Computed values

ωB97M-V//ωB97X-D3(BJ) predicts that the gas-phase dissociation GeMe3(O2CH)⁻ (in loosely held pieces) → GeMe2(O2CH)⁻ (rearranged) + CH3 (remark: not checked against measurements; the ion is at best metastable) has a dissociation energy at 0 K of 0.78 eV.
optB88-vdW//r2SCAN+rVV10 predicts that the reaction N-H* + RuCpEt(CO)2 → N-RuEt(CO)2* + CpH (RuCpEt(CO)2 = dicarbonyl(cyclopentadienyl)(ethyl)ruthenium) on a-Si3N4 with an areal density of 4.3 per nm² for NH2 and 4.3 per nm² for NH (in-plane cell area 1.16 nm²) (remark: not checked against measurements; its edge-sharing tetrahedra may be unusually reactive; one patch of a glass that a learned potential made; the slab has a lower form) has a reaction energy (from the separated reactants to the adsorbed products) of 0.15 eV, a reaction energy (from the separated reactants to the separated products) of 0.88 eV and a desorption energy of the gaseous product of 0.73 eV.